Computed values

At the DFT (r2SCAN) level, Rb6Mo2O9 [Fm-3m] shows a theoretical density of 3.55 g cm⁻³, an energy relative to competing phases of 42 meV per atom and an E_coh of 4.49 eV/atom. According to r2SCAN+rVV10, SrMgSbCl [R-3m] has a theoretical density of 3.82 g cm⁻³, an energy relative to competing phases of 16 meV per atom and an E_coh of 3.63 eV/atom.